formula	space group	system	method	remark	result
a-Al₂O₃ with an OH site density of 7.2 sites/nm²	-	Mo(CO)6 adsorbed on a full inhibitor layer of butylamine (bound by BuNH2 + OH* → C4H10N* + H2O; 3.6 per nm²), less one molecule per cell,, 1.11 nm² of surface per supercell	ωB97M-V//r2SCAN+rVV10	not checked against measurements; one patch of a glass that a learned potential made; the slab has a lower form	adsorption energy for molecular (undissociated) adsorption, negative if favourable -0.74 eV
quartz (silica)	P3₂21	arsenic–carbon defect pair (As_Si–C_Si), charge 0, spin 1/2, about C1 symmetry, nucleus: O with 1 Si at 1.62 Å and 1 As at 1.81 Å, 1.81 Å from the atom with the most spin	hybrid DFT (HSE06)	this charge is never the stable one	local p-channel spin population (PAW-sphere projection) 0.171 electrons
Ru interstitial in a-SiBCN with 8% H	-	defect charge +1, ensemble average over cells	DFT (r2SCAN)	the glass is a bond-switching model; the guest binds to a flaw of the glass in some cells; charge or spin leaves the guest in some cells	Bader charge of ruthenium (Ru) at the beginning of the diffusion hop 0.26 e; total spin magnetic moment at the initial NEB endpoint 1 μB; NN distance of Ru (initial state, IS, of the migration path) 2.04 angstrom; distortion energy of the amorphous matrix in the initial state of migration 1.08 eV
gaseous Co(NMe2)2⁻	-	anion of: bis(dimethylamido)cobalt	ωB97M-V//ωB97X-D3(BJ)	-	ground state multiplicity M 3